Simulation summary

Task: estimate the HISS result for zinc on the silicon site near the interface of a-SiO2 on a-InGaZnO4 (within a-SiO2, 1.1 Å beyond interface 1, first shell of 4 O) (remark: one site in one model; involves a charge at which the stack's own anions bond to each other; not converged with the cell's size; the same calculation in HSE06 missed its lab check).
Answer: ε(+2/+1) − E_VBM, a-InGaZnO4 0.37 eV

Task: estimate the HISS result for titanium on the aluminum site near the interface of a-Al2O3 on a-InGaZnO4 (depth in a-Al2O3 = 1.3 Å, relative to interface 1) (remark: one site in one model; the same calculation in HSE06 missed its lab check).
Answer: ε(+1/0) − E_VBM, a-InGaZnO4 3.12 eV